DFT results

At the DFT (r2SCAN) level, MoB in Pnma (spin-orbit: if heavy) shows a logarithmic mean energy of the phonons that couple in r2SCAN, with any correction for spin-orbit coupling of 24.1 meV, a London penetration depth without defects in r2SCAN, with any correction for spin-orbit coupling of 45 nm, a coherence length without defects of 28 nm, a spread of the superconducting gap over the Fermi surface in r2SCAN, with any correction for spin-orbit coupling of 36 % and a product of λ and the phonons' mean square energy in r2SCAN, with any correction for spin-orbit coupling of 998 meV².
At the DFT (r2SCAN) level, CaAl3 in R-3m (spin-orbit: if heavy) shows a logarithmic mean energy of the phonons that couple in r2SCAN, with any correction for spin-orbit coupling of 19.6 meV, a London penetration depth without defects in r2SCAN, with any correction for spin-orbit coupling of 55 nm, a coherence length without defects in r2SCAN, with any correction for spin-orbit coupling of 427 nm, a spread of the superconducting gap over the Fermi surface in r2SCAN, with any correction for spin-orbit coupling of 33 % and a product of λ and the phonons' mean square energy in r2SCAN, with any correction for spin-orbit coupling of 287 meV².
According to DFT (r2SCAN), Nb5BeSi2 in I4/mcm (spin-orbit: if heavy) has a logarithmic mean energy of the phonons that couple in r2SCAN, with any correction for spin-orbit coupling of 20.2 meV, a London penetration depth without defects in r2SCAN, with any correction for spin-orbit coupling of 76 nm, a coherence length without defects in r2SCAN, with any correction for spin-orbit coupling of 31 nm, a spread of the superconducting gap over the Fermi surface in r2SCAN, with any correction for spin-orbit coupling of 41 % and a product of λ and the phonons' mean square energy in r2SCAN, with any correction for spin-orbit coupling of 460 meV².
According to DFT (r2SCAN), Sc₂CuSi₃ in P6̄m2 (spin-orbit: if heavy) has a logarithmic mean energy of the phonons that couple in r2SCAN, with any correction for spin-orbit coupling of 22.7 meV, a London penetration depth without defects in r2SCAN, with any correction for spin-orbit coupling of 49 nm, a coherence length without defects in r2SCAN, with any correction for spin-orbit coupling of 1688 nm and a product of λ and the phonons' mean square energy in r2SCAN, with any correction for spin-orbit coupling of 326 meV².
At the DFT (r2SCAN) level, TiFe8Ru2Si9 in R-3m (spin-orbit: if heavy) shows a logarithmic mean energy of the phonons that couple in r2SCAN, with any correction for spin-orbit coupling of 19.9 meV and a product of λ and the phonons' mean square energy in r2SCAN, with any correction for spin-orbit coupling of 90 meV².
According to DFT (r2SCAN), Co₂NiGe₆ in P3̄m1 (spin-orbit: if heavy) has a logarithmic mean energy of the phonons that couple in r2SCAN, with any correction for spin-orbit coupling of 17.3 meV, a London penetration depth without defects in r2SCAN, with any correction for spin-orbit coupling of 44 nm, a coherence length without defects in r2SCAN, with any correction for spin-orbit coupling of 4894 nm and a product of λ and the phonons' mean square energy in r2SCAN, with any correction for spin-orbit coupling of 153 meV².
At the DFT (r2SCAN) level, ZrNb₂C₃ in I4/mmm (spin-orbit: if heavy) shows a logarithmic mean energy of the phonons that couple in r2SCAN, with any correction for spin-orbit coupling of 23.2 meV, a London penetration depth without defects in r2SCAN, with any correction for spin-orbit coupling of 44 nm, a coherence length without defects in r2SCAN, with any correction for spin-orbit coupling of 33 nm, a spread of the superconducting gap over the Fermi surface in r2SCAN, with any correction for spin-orbit coupling of 54 % and a product of λ and the phonons' mean square energy in r2SCAN, with any correction for spin-orbit coupling of 1314 meV².
According to DFT (r2SCAN), Sr2Rh5B4 in Fmmm (spin-orbit: if heavy) has a logarithmic mean energy of the phonons that couple in r2SCAN, with any correction for spin-orbit coupling of 28.7 meV, a London penetration depth without defects in r2SCAN, with any correction for spin-orbit coupling of 76 nm, a coherence length without defects in r2SCAN, with any correction for spin-orbit coupling of 50 nm, a spread of the superconducting gap over the Fermi surface in r2SCAN, with any correction for spin-orbit coupling of 101 % and a product of λ and the phonons' mean square energy in r2SCAN, with any correction for spin-orbit coupling of 971 meV².
At the DFT (r2SCAN) level, CrB-type YGe (spin-orbit: if heavy) shows a logarithmic mean energy of the phonons that couple in r2SCAN, with any correction for spin-orbit coupling of 16.2 meV and a product of λ and the phonons' mean square energy in r2SCAN, with any correction for spin-orbit coupling of 102 meV².
At the DFT (r2SCAN) level, Sc3GaO in Pm-3m (spin-orbit: if heavy) shows a logarithmic mean energy of the phonons that couple in r2SCAN, with any correction for spin-orbit coupling of 24.1 meV, a London penetration depth without defects in r2SCAN, with any correction for spin-orbit coupling of 64 nm, a coherence length without defects in r2SCAN, with any correction for spin-orbit coupling of 1414 nm and a product of λ and the phonons' mean square energy in r2SCAN, with any correction for spin-orbit coupling of 319 meV².
According to Eliashberg theory (on r2SCAN's linear response, with PBEsol's spin-orbit correction), CdSiTe₃ in P3̄1m (spin-orbit: if heavy) has a logarithmic mean energy of the phonons that couple in r2SCAN, with any correction for spin-orbit coupling of 6.3 meV, a London penetration depth without defects in r2SCAN, with any correction for spin-orbit coupling of 121 nm, a coherence length without defects in r2SCAN, with any correction for spin-orbit coupling of 493 nm and a product of λ and the phonons' mean square energy in r2SCAN, with any correction for spin-orbit coupling of 101 meV².
At the DFT (r2SCAN) level, CaNiBN in P4/nmm (spin-orbit: if heavy) shows a logarithmic mean energy of the phonons that couple in r2SCAN, with any correction for spin-orbit coupling of 37.3 meV, a London penetration depth without defects of 96 nm, a coherence length without defects in r2SCAN, with any correction for spin-orbit coupling of 1482 nm and a product of λ and the phonons' mean square energy in r2SCAN, with any correction for spin-orbit coupling of 929 meV².